Calculated properties

When an H on metal at interstitial H (charge -1) in amorphous In-Zn oxide (In:Zn = 1:2) is calculated with HSE06 on r2SCAN geometries (remark: such values missed their lab check, which had only other elements; a learned potential made the glass; some sites may ionize in a larger cell; some sites aren't minima in HSE06; some sites include a lasting rearrangement of the glass; most sites probably have a lower form), the size of the quadrupole coupling C_Q of ²H, mean over the 6 sites where it's bonded to 1 In and 2 Zn is 0.053 MHz and the ⟨abs(C_Q)⟩ of ²H over 6 sites bonded to 2 Zn is 0.054 MHz.

When an H on metal at interstitial H (charge -1) in amorphous InGaZnO4 of low density (5.53 g/cm³) is calculated with LAK on r2SCAN geometries (remark: such values missed their lab check, which had only other elements; a learned potential made the glass; some sites include a lasting rearrangement of the glass; most sites probably have a lower form), the absolute ²H quadrupole coupling constant C_Q, averaged over 32 sites is 0.060 MHz, the min abs(C_Q) for ²H over 32 sites is 0.030 MHz, the max. absolute ²H QCC (C_Q, 32 sites) is 0.090 MHz, the 1σ spread in the magnitude of C_Q(²H) across 32 sites is 0.017 MHz and the ⟨abs(C_Q)⟩ of ²H over 4 sites bonded to 1 Ga is 0.086 MHz.